First-principles data

We ran r²SCAN+rVV10 on the band of the antisymmetric deformation of GeH3 bonded to Si (mixed with the antisymmetric deformation of GeH3 bonded to Ge; 2 modes per cell) at the reacting site after the step Ge2H6(g) → GeH3* + GeH3* (at two bonded surface atoms (bare Si and bare Ge)) on Si(110) covered with hydrogen except at the reacting site (1.3 nm² cell) (remark: the product may have lower forms) and found that its relative weight of the specified vibration in the band is 66 %.